Within r2SCAN+rVV10, a free-standing (001) film of 6 cation layers cut from polar orthorhombic (Pca21) HfO2 (polar axis c, with 2 HCl taken up on each face per 26 Å² cell, faces named by its polarization as cut) (remark: not checked against measurements; the film left that phase as it relaxed, and what it became depends on the search) is found to have a deviation of the cation interplanar spacing d_1,2 from its bulk value (planes indexed from the surface with positive polarization charge) of -8.8 %, a deviation of the cation interplanar spacing d_2,3 from its bulk value (planes indexed from the surface with positive polarization charge) of 11.9 %, a deviation of the cation interplanar spacing d_3,4 from its bulk value (planes indexed from the surface with positive polarization charge) of -8.9 %, a deviation of the cation interplanar spacing d_4,5 from its bulk value (planes indexed from the surface with positive polarization charge) of 11.9 % and a deviation of the cation interplanar spacing d_5,6 from its bulk value (planes indexed from the surface with positive polarization charge) of -8.8 %.
Within r2SCAN+rVV10, a free-standing (001) film of 6 cation layers cut from monoclinic (P21/c) ZrO2 (with 2 HF taken up on each face per 27 Å² cell) (remark: not checked against measurements) is found to have a percent change in the distance between cation planes 1 and 2 with respect to the bulk (counting inward from each surface and averaging the two) of 0.5 %, a percent change in the distance between cation planes 2 and 3 with respect to the bulk (counting inward from each surface and averaging the two) of -0.7 % and a percent change in the distance between cation planes 3 and 4 with respect to the bulk (counting inward from each surface and averaging the two) of -0.4 %.